Calculated properties

C (space group Fd-3m), Mg on C's site next to O on C's site, charge -1, Cs symmetry | PBEsol at r2SCAN's lattice | mean separation of the defect's oxygen atom from 2 neighbouring carbon atoms: 1.426 Å